Simulation summary

bare TiN(100) surface, reaction Ru(EtCp)(NC4H4) → Ru(EtCp)* + NC4H4* (Ru(EtCp)(NC4H4) = (ethylcyclopentadienyl)(pyrrolyl)ruthenium), at a gas pressure of 10 Pa, in a 1.16 nm² simulation cell by transition-state theory on optB88-vdW//r2SCAN+rVV10 (remark: r2SCAN+rVV10 missed its lab check on sticking probabilities; a higher saddle may lie on the way; a lower, reacted state exists; an approximate top, which may be no true saddle; with estimated vibrations) -> log10(net TOF / s⁻¹) at 150 °C, without competing reactions 0.6, log10(net TOF / s⁻¹) at 250 °C, without competing reactions 2.9, log10(net TOF / s⁻¹) at 350 °C, without competing reactions 3.2, log10(net TOF / s⁻¹) at 450 °C, without competing reactions 2.6
chlorinated (-111) face of monoclinic-phase HfO2 with 2.3 singly coordinated and 6.9 bridging Cl ligands per nm², methoxo(methyl)bis(methylcyclopentadienyl)hafnium adsorbed, lateral cell area: 1.31 nm² by transition-state theory on rev-vdW-DF2//r2SCAN+rVV10 (remark: not checked against measurements; includes the strain of a crowded layer) -> common logarithm of k_des in s⁻¹ for the molecularly adsorbed species leaving intact at 150 °C 12.0